With r2SCAN+rVV10, we obtain for Sn2BiSbSe5 (R3m, no. 160) (remark: without LO-TO splitting) a highest optical phonon frequency at Γ of 199 1/cm.
Calculations on Ca2In2I3Cl3 (Cm) with DFT-PBEsol (remark: doubtful) yield a harmonic mean of the directional hole effective masses of 6.299 m0.
With rev-vdW-DF2, we obtain for SnGe2N4 (Imma) (+1.5% biaxial strain in the (010) plane, other dimensions held) a calculated lowest direct band-gap energy E_dir of 0.661 eV.
Calculations on WRu2Ni (I4/mmm) with DFT-PBEsol yield a calculated energy gap of 0.00 eV.
Calculations on HSbS2 (C2/m) (+2.4% biaxial strain in the (010) plane, other dimensions held) with HSE06+D3(BJ) yield a calculated energy gap of 1.95 eV.
Calculations on zinc blende boron phosphide (+2% uniaxial strain along [110]) with GFN1-xTB (tight binding) yield a strain energy Es of 4.728 meV/atom and a uniaxial normal stress (compression negative) of 6.234 GPa.
Calculations on W2Ni (Cmmm, no. 65) with DFT-r2SCAN yield a formation enthalpy of 0.19 eV atom⁻¹.
With MS-PBEl, we obtain for Ti2WAl (P4/mmm, no. 123) an average volume per atom of 16.2 A^3/atom.
With PET-OMat-S (machine-learned potential), we obtain for ErMo5 (P4/mmm, no. 123) a bulk elastic modulus of 163 GPa.
With optB86b-vdW, we obtain for IrPdGeSi (Pmn21) a density of states N(E) averaged over approximately EF ± 0.2 eV of 0.213 states/eV per atom.
Calculations on YPt5Te (P4/mmm) with WC yield a density of states N(E) averaged over approximately EF ± 0.2 eV of 0.486 states/eV per atom.
With PET-OMAD-S (machine-learned potential), we obtain for Cd4ZnS5 (I-4m2, no. 119) a bulk elastic modulus of 63 GPa.
With DFT-HSE06, we obtain for Pt5GaP (P4/mmm, no. 123) (remark: without LO-TO splitting) a highest optical phonon frequency at Γ of 353 1/cm.
With vdW-DF, we obtain for Ba3MgO (Pm-3m, no. 221) a density of states N(E) averaged over approximately EF ± 0.4 eV of 0.868 states/eV per atom.
With rVV10, we obtain for Sb2S2Se (R-3m) (-2.25% biaxial strain in the (0001) plane) an average volume per atom of 25.6 A^3/atom.
With DFT-PBEsol, we obtain for Mg4SSeTe2 (P3m1, no. 156) a calculated energy gap of 1.58 eV.